Task: estimate the PET-OMat-S (machine-learned potential) result for As_Be in tetragonal beryllium oxide (BeO) (space group No. 136) (1 out of 16).
Answer: substitutional energy 8.83 eV

Q: What does r2SCAN+SOC give for K_La (next to 12 Ge) in hexagonal Ge3IrLa2 (space group No. 191) (1 out of 8)?
A: The substitutional energy is 2.54 eV.